crystal & system & theory & remark & Q$_{Bader}$ of Al (ground state) [e] & QTAIM charge of Al in the presence of the core hole, including the hole's charge [e] \\
\hline
uncovered (111) face of aluminum & surface Al atom (bonded to 6 Al, and to Cl of the adsorbate; 0.4 Å above the adsorbate-free surface's top heavy atom) beside reacted SiHCl3 (split into Cl2HSi (on Al) and Cl (on Al)), surface coverage 0.91 nm⁻² & r2SCAN on r2SCAN+rVV10 geometries & other products may be lower & 0.78 & -0.45 \\
partially F-terminated AlN(0001) (three F to every four top Al atoms) & surface Al atom (bonded to 3 N, and to C of the adsorbate; 1.8 Å below the adsorbate-free surface's top heavy atom) beside intact adsorbed CO, surface coverage 1.00 nm⁻² & r2SCAN on r2SCAN+rVV10 geometries & the slab has an unscreened polarization field; a bond of the surface opens & 2.40 & 2.66 \\
hydroxyl-terminated alpha-Al$_2$O$_3$(1$\bar{1}$02) with 4.1 terminal and 4.1 bridging OH groups per square nanometer & surface Al atom (bonded to 6 O; 1.7 Å below the adsorbate-free surface's top heavy atom) beside reacted HBr (split into Br (on Al) and H (on O)), surface coverage 0.82 nm⁻² & r2SCAN on r2SCAN+rVV10 geometries & other products may be lower & 2.51 & 2.97 \\